First-principles data

[r2SCAN+rVV10] CdCsIn₃ (I4mm), (105)-oriented surface: specific surface energy = 0.6 J/m^2
[r²SCAN] beta-lithium orthotantalate: modulus of rigidity = 65 GPa, Young's modulus E = 161 GPa
[Boltzmann equation in r2SCAN] scheelite strontium tungstate: r2SCAN BTE coherent share of κ_lat at 300 K = 8.04 %, r2SCAN Boltzmann-transport lattice thermal conductivity anisotropy (highest/lowest direction) at 300 K = 1.05, lowest directional κL at 300 K (r2SCAN, phonon BTE) = 3.02 W/(m K), mean relative spectral width of the phonon modes at 300 K from Boltzmann transport theory at the r²SCAN level = 2.24 %, Tr(κL)/3 at 300 K from DFT (r2SCAN) and the Boltzmann transport equation = 3.12 W/(m K) [measured: thermal conductivity = 3 W/(m K) (single crystal, 298 K)]
[r2SCAN+U] CrOF3 (P41): maximum atomic magnetic moment μ_max = 0.89 μB, μ0M = 0.20 T, energy by which FM order is favored over the best competing order = 2 meV per magnetic atom